Simulation summary

Calculations on HfFe₆Ge₆ (space group P6/mmm) with r²SCAN yield a plasma frequency of 1.33 eV, a root-mean-square Fermi velocity of 2.09 ×10⁵ m/s, a ρλ of 69.5 ×10⁻¹⁶ Ω m², a lowest free-carrier plasma energy of 1.16 eV, a highest plasma frequency ωp in any direction of 1.61 eV and a resistivity scaling figure of merit ρλ for the best axis of 48.6 ×10⁻¹⁶ Ω m².

With r²SCAN, we obtain for TiCuGe (space group P6̄2m) a 3d orbital population per Ti atom (occupied states) of 3.0, a DOS-weighted average of E − EF over occupied Ti 3d states of -1.96 eV, a 3d orbital population per Cu atom (occupied states) of 9.7, a DOS-weighted average of E − EF over occupied Cu 3d states of -3.97 eV, a 4s orbital population per Ge atom (occupied states) of 1.4 and a DOS-weighted average of E − EF over occupied Ge 4s states of -9.75 eV.

With r2SCAN+rVV10, we obtain for HgAl2Cl8 (space group C2/c) a m*_DOS (electrons) of 1.2 m_e, an effective DOS Nc (T = 300 K) of 3.2e+19 per cm³, an energy separation to the next conduction band of 0.29 eV, an effective mass of a hole (m*h) of 5.7 m_e, a DOS effective mass m*_DOS (holes) of 7.7 m_e and an effective density of states at the valence band edge at 300 K of 5.4e+20 per cm³.

With r²SCAN, we obtain for Fe₂Ni₅Pt₂ (space group C2/m) a Vzz at the Fe nucleus of 2.47 ×10²¹ V/m² and a ηQ(Fe) of 0.54.

With r2SCAN shifted to the HSE06 gap, we obtain for CaRuF₅ (space group C2/c) a refractive index n along [010] at λ = 589 nm of 1.57, a refractive index nearly perpendicular to (100) at a wavelength of 589 nm of 1.59 and a RI at 589 nm (5° from the c axis) of 1.63.

With r²SCAN, we obtain for Pd₄GeAs (space group Pnma) a minimum palladium–arsenic bond distance d_min of 2.43 Å and a minimum palladium–germanium bond distance d_min of 2.52 Å.

With r²SCAN, we obtain for ThOsSi₃ (space group I4mm) a bare intraband plasma frequency ħω_p of 3.53 eV, a minimum Drude plasma frequency over polarization directions of 3.29 eV, a lowest plasmon energy of 17.47 eV, a percentage of solar radiation absorbed by an opaque slab of 48 %, a T_lum (film thickness 10 nm) of 19 % and a width of the photon-energy range with hyperbolic dispersion of 0.00 eV.

Calculations on NaAg₂IrCl₈ (space group P2/m) with HSE06 yield a calculated single-spin-channel band gap of 3.61 eV.

Calculations on YPtGa5 (space group P4/mmm) with r²SCAN yield an ε2^inter(0.5 eV) of 50, an ε2^inter(0.75 eV) of 32, an ε2^inter(1 eV) of 22, an ε2^inter(1.25 eV) of 21, an ε2^inter(1.5 eV) of 22 and an ε2^inter(2 eV) of 23.

Calculations on Sr2Ga7Al (space group P-4m2) with r²SCAN yield a reflectance (λ = 450 nm) of 64 %, a reflectance (λ = 550 nm) of 59 %, a reflectance (λ = 633 nm) of 58 % and a reflectance (λ = 650 nm) of 58 %.

With r²SCAN, we obtain for Y2PdPtIn4 (space group Amm2) a bare intraband plasma frequency ħω_p of 3.82 eV, a minimum Drude plasma frequency over polarization directions of 3.10 eV, a lowest plasmon energy of 12.47 eV, a plasmonic quality factor −ε1/ε2 at 633 nm of 0.12, a percentage of solar radiation absorbed by an opaque slab of 44 % and a T_lum (film thickness 10 nm) of 25 %.

With r²SCAN, we obtain for La₃Zn₄Si₂ (space group C2/m) a shear elastic modulus of 40.1 GPa, a Young's modulus of 101 GPa, a Poisson ratio of 0.26, a mass density of 5.92 g/cc, a B of 69.5 GPa and a universal anisotropy index A^U of 0.90.

Calculations on Pb2CdPuO6 (space group C2/m) with r²SCAN yield a total magnetic moment per atom of 0.00 Bohr magnetons per atom.

With HSE06, we obtain for SrCr₁₀O₁₅ (space group Cmce) a largest magnitude of the magnetisation integrated over one Cr-centred atomic sphere of 2.79 Bohr magnetons.

With r2SCAN with spin–orbit coupling, we obtain for TlCl₄ (space group C2/m) a r2SCAN+SOC band gap of 2.15 eV.

Calculations on Cs₂Mg(SeO₄)₂·6H₂O (space group P2₁/c) with r²SCAN yield a Vzz at the Cs nucleus of 3.96 ×10²¹ V/m², a ηQ(Cs) of 0.21, an abs(CQ) for Cs of 0.328 MHz, a highest Cs NQR frequency of 0.070 MHz, a Vzz at the Mg nucleus of -0.81 ×10²¹ V/m² and a ηQ(Mg) of 0.55.

With r2SCAN+rVV10, we obtain for C12H9F6N4P (space group P21) a mean Bader charge on carbon atoms of 0.40 e, a mean Bader charge on hydrogen atoms of 0.15 e, a mean Bader charge on phosphorus atoms of 4.00 e, a mean Bader charge on nitrogen atoms of -1.30 e and a mean Bader charge on fluorine atoms of -0.83 e.

Calculations on BaLaPd4 (space group F-43m) with r²SCAN yield a 5p orbital population per Ba atom (occupied states) of 5.8, a DOS-weighted average of E − EF over occupied Ba 5p states of -13.84 eV, a 5d orbital population per La atom (occupied states) of 2.3, a DOS-weighted average of E − EF over occupied La 5d states of -2.86 eV, a 4f orbital population per La atom (occupied states) of 0.2 and a DOS-weighted average of E − EF over occupied La 4f states of -2.45 eV.

Calculations on potassium hexabromotellurate(IV) (space group P4/mnc) with r2SCAN+rVV10 yield a 3p orbital population per K atom (occupied states) of 6.0, a DOS-weighted average of E − E_VBM over occupied K 3p states of -12.67 eV, a 5s orbital population per Te atom (occupied states) of 2.0, a DOS-weighted average of E − E_VBM over occupied Te 5s states of -10.83 eV, a 5p orbital population per Te atom (occupied states) of 2.9 and a 4p orbital population per Br atom (occupied states) of 5.4.

Experiment gives CaAl12O19 (P63/mmc) a refractive index of 1.7 (single crystal, approximate, 1-2% Nd). With r2SCAN shifted to the HSE06 gap, we obtain for magnetoplumbite-type CA6 a refractive index n (λ → ∞) of 1.71, an optical dielectric constant of 2.94, a n at 589 nm of 1.73, a birefringence Δn at long wavelengths of 0.007, a 589 nm birefringence of 0.007 and an Abbe's number of 77.

With r2SCAN+rVV10, we obtain for K2MgCl4 (space group I4/mmm) a m*_DOS (electrons) of 0.42 m_e, an effective DOS Nc (T = 300 K) of 6.9e+18 per cm³, an energy separation to the next conduction band of 0.89 eV, an effective mass of a hole (m*h) of 3.0 m_e, a DOS effective mass m*_DOS (holes) of 4.7 m_e and an effective density of states at the valence band edge at 300 K of 2.6e+20 per cm³.

With r2SCAN+U+rVV10, we obtain for MgMnCl6 (space group C2) a C46 of -0.6 GPa.

Calculations on Ca₂Pt₆SiB (space group R3̄m) with r²SCAN yield a Ca 3d PDOS at EF (states/eV/Ca atom) of 0.13, a Pt 5d PDOS at EF (states/eV/Pt atom) of 0.14, a Si 3p PDOS at EF (states/eV/Si atom) of 0.18 and a B 2p PDOS at EF (states/eV/B atom) of 0.21.

Calculations on C₁₀H₁₀F₆N₂PPd (space group P1̄) with HSE06 yield a calculated band gap of 2.54 eV.